Calculated properties

rhombohedral ordered IrBiTe0.25Se0.75 (space group R3, #146) was studied in DFT-PBEsol, where its reciprocal of the direction-averaged inverse hole effective mass equals 0.299 m_e, its polycrystalline shear modulus in the Voigt-Reuss-Hill approximation equals 71.59 GPa, its VRH Young's modulus equals 181.8 GPa, its elastic stiffness constant C11 equals 227.1 GPa and its elastic stiffness constant C12 equals 86.19 GPa.

Within TASK, Ca2LaNbO6 (space group I4/m) (remark: doubtful) is found to have a reciprocal of the direction-averaged inverse hole effective mass of 1.699 m_e.